hexagonal La<sub>2</sub>O<sub>3</sub>, v<sub>O</sub>–Ge<sub>La</sub> complex, +3 charge state, at the O site coordinated by 6 La (2.73 Å) and the one coordinated by 4 La (2.37–2.45 Å) | DFT-r2SCAN (remark: such values missed their lab check, which had only other elements) | ΔE<sub>B</sub>(La 3d) w.r.t. perfect bulk (initial-state approx., 1 atom, 2.0 Å from defect center): 0.28 eV | ΔE<sub>B</sub>(La 3d) w.r.t. perfect bulk (initial-state approx., 1 atom, 2.4 Å from defect center): 0.40 eV | ΔE<sub>B</sub>(La 3d) w.r.t. perfect bulk (initial-state approx., 1 atom, 2.9 Å from defect center): 0.20 eV | ΔE<sub>B</sub>(La 3d) w.r.t. perfect bulk (initial-state approx., 1 atom, 3.5 Å from defect center): 0.34 eV | ΔE<sub>B</sub>(La 3d) w.r.t. perfect bulk (initial-state approx., 1 atom, 3.7 Å from defect center): 0.58 eV | ΔE<sub>B</sub>(La 3d) w.r.t. perfect bulk (initial-state approx., 1 atom, 3.9 Å from defect center): 0.56 eV